Calculated properties

HSE06 (relaxed in HSE06) + transition-state theory with r2SCAN prefactors run on low-density amorphous InGaZnO₄ (mass density 4.75 g/cm³) containing an O_i defect, averaged over sites (remark: a learned potential made the glass; not checked against measurements; a lower hop is often missed) finished: log10 Γ for the lowest-barrier hop of the extra oxide ion, Γ in s⁻¹, q = -2, 100 °C = 3.1, log10 Γ for the lowest-barrier hop of the extra oxide ion, Γ in s⁻¹, q = -2, 250 °C = 5.9, log10 Γ for the lowest-barrier hop of the extra oxide ion, Γ in s⁻¹, q = -2, 400 °C = 7.5